{"compound": "Ge3 Ni1 Y2", "space_group": "P6/mmm", "method": "PET-OMat-S (machine-learned potential)", "atomic volume [A^3/atom]": 19.8}
{"compound": "cadmium pyroarsenate", "space_group": "P-1", "system": "on the lattice of Mg2As2O7", "method": "DFT (PBEsol)", "directionally averaged hole effective mass (harmonic mean) [m_e]": 2.191, "50th-percentile optical transition energy [eV]": 8.588}